Simulation summary

GdBi11O12(SO3)6 (space group P1, no. 1)
functional: r2SCAN
remark: the magnetic order is undecided
net spin moment: 0.15 Bohr magnetons per atom

Hf6Ti3C2N6 (space group P-31m)
functional: r2SCAN
net spin moment: 0.00 Bohr magnetons per atom

Sr14Sn3As12 (space group R3, no. 146)
functional: r²SCAN+rVV10
net spin moment: 0.00 Bohr magnetons per atom

Ca3MoO6 (space group R-3, no. 148)
functional: PBEsol
net spin moment: 0.00 Bohr magnetons per atom

Cu3MoO4 (space group P-1, no. 2)
functional: r²SCAN+U
net spin moment: 0.00 Bohr magnetons per atom

MgPd6In5 (space group Cmmm, no. 65)
functional: r2SCAN
net spin moment: 0.00 Bohr magnetons per atom

CaTb2Al2GeTe8 (space group P2_1/m, no. 11)
functional: r²SCAN+rVV10
remark: 4f moments left out
net spin moment: 0.00 Bohr magnetons per atom

Li2LaCoH8 (space group P-3m1, no. 164)
functional: r2SCAN
net spin moment: 0.00 Bohr magnetons per atom

SrAu2O2 (space group I4_1/amd, no. 141)
functional: r2SCAN
net spin moment: 0.00 Bohr magnetons per atom

In4Nb7Mo5O24 (space group Amm2, no. 38)
functional: r2SCAN
remark: the magnetic order is undecided
net spin moment: 0.02 Bohr magnetons per atom

Sr4Sb6O19 (space group Pn-3, no. 201)
functional: r2SCAN
net spin moment: 0.00 Bohr magnetons per atom

CrZr30TiO15N33 (space group P1, no. 1)
functional: r2SCAN
remark: the magnetic order is undecided
net spin moment: 0.01 Bohr magnetons per atom

InZr4N4 (space group I4/mmm, no. 139)
functional: r2SCAN
net spin moment: 0.00 Bohr magnetons per atom

VMoTc2 (space group Fm-3m, no. 225)
functional: r2SCAN
net spin moment: 0.10 Bohr magnetons per atom

Sr7Ru12O36(O2)2 (space group C2/m, no. 12)
functional: r2SCAN
net spin moment: 0.00 Bohr magnetons per atom

Sr2BeWO6 (space group Fm-3m, no. 225)
functional: r2SCAN
net spin moment: 0.00 Bohr magnetons per atom

YPd (space group Pnma, no. 62)
functional: r2SCAN
net spin moment: 0.00 Bohr magnetons per atom

NbInB (space group Cmcm)
functional: r²SCAN+rVV10
net spin moment: 0.00 Bohr magnetons per atom

PbLa3W6O24 (space group P1, no. 1)
functional: HSE06
net spin moment: 0.00 Bohr magnetons per atom

Rb2Hf6Ti9C12O6 (space group P-31m, no. 162)
functional: r2SCAN
net spin moment: 0.00 Bohr magnetons per atom

Sr3LaH9 (space group Pm-3m)
functional: r2SCAN
net spin moment: 0.00 Bohr magnetons per atom

Zr6RuTe2 (space group P-62m, no. 189)
functional: r2SCAN
net spin moment: 0.00 Bohr magnetons per atom

Ta12Nb3Hg3N7 (space group P-31m, no. 162)
functional: r2SCAN
net spin moment: 0.00 Bohr magnetons per atom

CsHf2PTe2 (space group P-3m1, no. 164)
functional: r²SCAN+rVV10
net spin moment: 0.00 Bohr magnetons per atom